Formula; Space group; Case; Theory; Remark; Result
Co2 In1 Mn1 N1; No. 123; uniaxial strain ε = +1.6% along [001]; PBEsol; -; V/N 11.3 A^3/atom
C30H12O4; P-1; at 8 GPa; r²SCAN+rVV10; -; electron effective mass 1.70 m₀
V6NO; R-3; -; r²SCAN; -; heat of formation -0.90 eV per atom
C7 Si2 Sn5; No. 160; -; r²SCAN+rVV10; -; "mass density 6.071 g/cm3; mean nearest-neighbour (NN) spacing 2.001 Å; lattice parameter a 3.037 Å; c lattice constant 75.37 Å; average distance from the Sn site to its first coordination shell 2.927 Å"
Nb2 Pt1 S10 Sn2; No. 164; under 6 GPa pressure; r²SCAN+D3(BJ); -; D(E) averaged from about 0.4 eV below to about 0.4 eV above EF 0.252 states/eV per atom
Mn3 Se4; No. 176; -; PET-OMat-S (machine-learned potential); -; "c44 11.70 GPa; Poisson's ratio (Hill) 0.219; vL (polycrystal) 2.647 km s⁻¹; aggregate shear-wave velocity VS 1.587 km s⁻¹; Debye temperature from elastic constants 185.5 K"
CrPtPdNi; P2/m; -; MACE-MPA-0 (machine-learned potential); "not the ground state; without LO-TO splitting"; highest-frequency Γ mode without LO–TO splitting 226 cm-1
Mo1 Pd4; No. 139; -; HSE06; -; calculated bandgap energy 0.00 eV
Mn4AgAl5; P4/mmm; -; PET-OMat-S (machine-learned potential); -; V/N 13.9 A^3/atom
Ca2 O6 W1 Zn1; No. 146; -; PBEsol; -; heat of formation -2.54 eV per atom
Mg4PbP2Sb2; P4/mmm; -; PET-OMat-S (machine-learned potential); -; heat of formation -0.23 eV per atom
Mn3 Si1; No. 223; -; HSE06; "doubtful; without LO-TO splitting"; highest-frequency Γ mode without LO–TO splitting 377 cm-1
Cu1 Hf2 Ir1 Ti2; No. 123; -2.4% (001) biaxial strain; LDA; -; "D(E) averaged from about 0.2 eV below to about 0.2 eV above EF 0.513 states/eV per atom; E_strained − E_unstrained 13.39 meV per atom; average in-plane normal stress (+ tensile, − compressive) -5.553 GPa"
Ta2Ni3PdAu2; Ibam; Ibam order with 50% unlike pairs; PBEsol; -; V/N 14.1 A^3/atom
C5 Nb1 Ta4; No. 87; -; SevenNet-l3i5 (machine-learned potential); -; V/N 11.3 A^3/atom
C7 Si5 V2; No. 160; -; r²SCAN; -; "mass density 3.611 g/cm3; mean nearest-neighbour (NN) spacing 1.895 Å; lattice parameter a 3.095 Å; c lattice constant 54.27 Å; mean V-site bond distance (CN = 4) 1.962 Å"
SrMnP; P4/nmm; at 3 GPa; PBEsol; -; V/N 20.1 A^3/atom
hexagonal WSi2; P6222; -0.8% uniaxial strain along [1-100]; HSE06; -; calculated smallest valence-to-conduction band gap at the same k-point 1.104 eV
C6H2F4O2; No. 14; +3% (010) biaxial strain; PBEsol+D3(BJ); doubtful; directional harmonic mean hole mass ⟨1/mh*⟩⁻¹ 7.805 m₀
Fe2 Pd5; No. 15; uniaxial strain ε = -0.8% along [010]; MACE-MPA-0 (machine-learned potential); -; "E_strained − E_unstrained 0.449 meV per atom; uniaxial stress σ (positive in tension) -1.227 GPa"
Ni4 Pd1 Ti1; No. 216; -; r²SCAN; -; "lattice parameter a 6.595 Å; mass density 9.008 g/cm3; mean nearest-neighbour (NN) spacing 2.463 Å; shortest Ti nearest-neighbour distance 2.735 Å; longest Ti bond length in the first coordination shell 2.856 Å"
P1 Sb1 Zr2; No. 194; -; HSE06; -; calculated bandgap energy 0.00 eV
RbMnSb; P4/nmm; -; PBEsol; -; calculated bandgap energy 0.64 eV
F2 Te1 Th1; No. 59; -; r²SCAN; -; calculated smallest valence-to-conduction band gap at the same k-point 1.676 eV